First-principles data

r2SCAN on HSE06 geometries run on 3C-SiC (F-43m), Ir on Si's site, 3C polytype, charge 0, spin 1/2, about Cs symmetry, nucleus: C with 4 Si at 1.88 to 1.89 Å, 4.77 Å from the atom with the most spin, mean of 2 alike, the 3rd highest in isotropic coupling's size of 4 such (remark: probably depends on the cell's size) finished: net spin on the atom (in its Voronoi cell) = 0.007 electrons
PBEsol on HSE06 geometries run on monoclinic HfO2 (P21/c, monoclinic), defect pair of substitutional La on the Hf site and substitutional Zr on the Hf site, charge +1, spin 1, about C1 symmetry, nucleus: Hf with 7 O at 2.00 to 2.30 Å, 3.98 Å from the atom with the most spin finished: net spin on the atom (in its Voronoi cell) = -0.009 electrons